Computed values

Within PBE+SOC, SiGe₂ (P3m1) (remark: doubtful: it includes the strain energy of another functional's geometry) is found to have an E_f of 0.04 eV per atom.

Zn₃Pb₅O₈ (Imm2) was studied in SevenNet-0 (machine-learned potential) (remark: doubtful: it relaxed to a cell whose proportions differ from the given one's by over 8%), where its E_f equals -1.14 eV per atom.

Li2AgTaO4 (P-6m2) was studied in DFT (PBE) (remark: doubtful: it includes the strain energy of another functional's geometry), where its E_f equals -1.58 eV per atom.

Within DFT (PBEsol), HfTa₂TiSi₄ (Pmmm) is found to have an E_f of -0.43 eV per atom.

Nd₃MnAlS₇ (P6₃) was studied in DFT (PBE), where its E_f equals -1.93 eV per atom.

Sr₂CdMoS₆ (I4/m) was studied in DFT-LDA (remark: doubtful: it includes the strain energy of another functional's geometry), where its E_f equals -1.10 eV per atom.

Within DFT (PBE), SiGe (P2₁) is found to have an E_f of 0.02 eV per atom.

Within DFT (PBEsol), BiSc₃O₆ (R3) (remark: doubtful: it includes the strain energy of another functional's geometry) is found to have an E_f of -3.02 eV per atom.

Within PBE+U, EuRuSi (Pnma) is found to have an E_f of -0.41 eV per atom.

Y₂TaNO₈ (Cm) was studied in r2SCAN meta-GGA (remark: doubtful: it includes the strain energy of another functional's geometry), where its E_f equals -2.31 eV per atom.

Within MACE-MPA-0 (machine-learned potential), AgBiNCl (R3m) (remark: doubtful: it includes the strain energy of another functional's geometry) is found to have an E_f of 0.13 eV per atom.

Hg₇S₄Se₃ (R3m) was studied in PET-OMAD-S+D3(BJ) (machine-learned potential), where its E_f equals -0.18 eV per atom.

TaWNbP3 (P3m1) was studied in MACE-MPA-0 (machine-learned potential), where its E_f equals -0.76 eV per atom.

Within PET-OMat-S (machine-learned potential), PdNiSi₂ (P2₁/m) is found to have an E_f of -0.48 eV per atom.

Within SevenNet-l3i5 (machine-learned potential), SrAlP (P4/nmm) is found to have an E_f of -0.65 eV per atom.

Within DFT-LDA, PdNi (P6̄m2) is found to have an E_f of 0.12 eV per atom.

Within MACE-MPA-0 (machine-learned potential), Sn₃GeO₈ (Pmm2) is found to have an E_f of -1.78 eV per atom.

Within SevenNet-l3i5 (machine-learned potential), SrBaHf₂O₆ (Fm3̄m) is found to have an E_f of -3.37 eV per atom.

Within DFT (PBE), LuScMn₂O₆ (P3̄m1) (remark: doubtful: it includes the strain energy of another functional's geometry) is found to have an E_f of -2.65 eV per atom.

Ba₄Cu₂O₃Se₃ (Cm) was studied in r2SCAN+D4, where its E_f equals -1.78 eV per atom.

TaRu₂ (Fd3̄m) was studied in DFT (PBE), where its E_f equals -0.05 eV per atom.

Within DFT (PBE), Al₅GaN₄As₂ (P31m) (remark: doubtful: it includes the strain energy of another functional's geometry) is found to have an E_f of -0.61 eV per atom.

Within DFT (PBEsol), NbSiC₂ (P6₃mc) is found to have an E_f of 0.14 eV per atom.

TaSiC₂ (P3m1) (P3m1 order with 12% unlike pairs) was studied in DFT (PBEsol), where its E_f equals -0.03 eV per atom.

Within PET-OMat-S (machine-learned potential), PbSiGe₂ (P4̄m2) is found to have an E_f of 0.22 eV per atom.

GaAl₃O₆ (R3̄) was studied in SCAN (remark: doubtful: it includes the strain energy of another functional's geometry), where its E_f equals -3.07 eV per atom.

Within PBE+U, NaMg4VO7 (P63mc) is found to have an E_f of -2.59 eV per atom.

Within DFT (PBEsol), Ba₃AsSb (Pm3̄m) is found to have an E_f of -0.78 eV per atom.

Measurements on GeTe (R3m) find a formation enthalpy of -33.5 kJ/mol. Within rev-vdW-DF2, γ-GeTe (Pnma) is found to have an E_f of -0.09 eV per atom.

An ultrathin sheet of ZrSnS₄ was studied in DFT-LDA, where its E_f equals -0.99 eV per atom.

BaPbZrHfO6 (Pmmm) was studied in r2SCAN meta-GGA (remark: doubtful: it includes the strain energy of another functional's geometry), where its E_f equals -3.22 eV per atom.

Within DFT (PBE), CaSb₂O₆ (Fm3̄m) is found to have an E_f of -1.60 eV per atom.